DFT results

## NiSi2 [Fm-3m], Cd on Ni's site, rich limits set by the pure elements or spontaneous vacancies, ignoring other compounds
optB86b-vdW on r2SCAN geometries results
remark: not checked against measurements
solution energy (Ni-rich, Cd from bulk Cd): 4.64 eV
solution energy (Si-rich, Cd from bulk Cd): 3.66 eV

## O-vacancy defect in a-In-Hf-Zn-O of metal composition In:Hf:Zn = 3:1:2 (atomic), mean over sites
HISS results
remark: a learned potential made the glass; leaves out levels buried in the valence band, so may be too shallow; some of its traps are shallow in r2SCAN, and may ionise in a larger cell
filled Kohn-Sham defect level relative to the conduction band minimum (charge 0): -1.85 eV

## Si₃H₈* → SiH₃SiH₂SiH₂* + H* step on Si-terminated CoSi₂(111) at a 1,4-diisopropyl-1,4-diazabutadiene (iPr-dad) precoverage of 0.7 nm⁻², 1.49 nm² cell, iPr-dad: 1,4-diisopropyl-1,4-diazabutadiene
rev-vdW-DF2 results
remark: not checked against measurements; an adsorbed state may be short-lived
reaction energy (each species adsorbed separately): -0.99 eV

## baddeleyite-type hafnia, Pd_Hf center, charge -1, spin 1/2, about C1 symmetry, nucleus: O with 3 Hf at 2.07 to 2.18 Å and 1 Pd at 2.24 Å, 2.24 Å from the atom with the most spin
r2SCAN on HSE06 geometries results
quadrupole coupling eQVzz/h of ¹⁷O: -2.12 MHz
net spin on the atom (in its Voronoi cell): 0.106 electrons